Simulation summary

SrPaF$_{6}$ (Fm$\bar{3}$m, #225) by r2SCAN meta-GGA => avg. Bader vol. (Sr) 17.9 Å³, avg. Bader vol. (Pa) 18.4 Å³, avg. Bader vol. (F) 18.8 Å³
SrNiPdP2 (I-4m2) by r2SCAN meta-GGA => 3d orbital population per Ni atom (occupied states) 9.0, occupied Ni 3d band center relative to the Fermi level -1.72 eV, 4d orbital population per Pd atom (occupied states) 9.3, occupied Pd 4d band center relative to the Fermi level -3.87 eV, 3p orbital population per P atom (occupied states) 3.9, occupied P 3p band center relative to the Fermi level -4.31 eV